According to DFT-r2SCAN, the (110) surface of ScPtAgZn (F-43m) (9.0 Å film) has a surface energy of 1.09 J/m2. At the HSEsol level, the Y$_4$PdZn$_2$Al(10$\bar{1}$0) surface (R$\bar{3}$m) (4.3 Å thin film) (remark: doubtful: it includes the strain energy of another functional's geometry) shows a surface energy of 1.33 J/m2.